Simulation summary

crystal  space group  method  ΔEf [eV per atom]
K2BaPtO4  I-4m2  WC  -1.47